one-shot HSE06 on r²SCAN+rVV10 orbitals and geometries run on isolated TiO2(100) slab of 8 cation layers cleaved from bulk anatase (I41/amd), 2×1 cell, with 4 HF taken up on each face per 72 Å² cell (remark: not checked against measurements; sensitive to the arrangement of H; one-shot gaps come out too wide in this compound; the k-mesh can miss a band edge) finished: mean electron affinity of the two faces = 4.45 eV, calculated bandgap (counting any surface states) = 4.28 eV